Computed values

formula; system; theory; remark; C_Q (e²qQ/h) of ¹⁷O [MHz]; EFG asymmetry parameter η
amorphous InGaZnO4 cooled from the melt at 3 K/ps; "O atom (bonded to 2 Ga and 1 Zn; to 3 Ga and 1 Zn without the defect; 3.03 Å from the defect) at an O vacancy holding one H (charge +1; as H on metal; the missing O was bonded to 2 In and 1 Ga; nearest metals Ga at 1.9 Å, In at 2.0 Å, In at 2.4 Å, Ga at 3.3 Å and Zn at 3.4 Å)"; DFT-r2SCAN; "such values missed their lab check; a learned potential made the glass"; 3.29; 0.78